NiAlF6 [R-3] by r²SCAN+U -> maximum magnetic moment on an individual atom 2.27 Bohr magnetons, saturation magnetic polarisation J_s 0.00 T, magnetic energy difference ΔE = E_other − E_FM (lowest-energy other order) -3 meV per magnetic atom
TiNbMo [I4mm] by DFT-r2SCAN -> E_f -0.1 eV per atom
NaTmPb2 [P4/mmm] by DFT-r2SCAN (remark: 4f levels left out) -> computed band gap E_g 0.0 eV
GaGeSiP [R3m] by DFT-HSE06 -> volume 21 Å³ per atom
KNaGa2Al2 [P4mm] by DFT-r2SCAN -> computed band gap E_g 0.0 eV
In2SeS [P4/nmm] by r²SCAN+rVV10 -> magnetization M 0.0 μB/atom
AlGeP [Imm2] by DFT-HSE06 -> E_f -0.4 eV per atom
K2(N3)I [P4/mbm] by DFT-r2SCAN -> magnetization M 0.0 μB/atom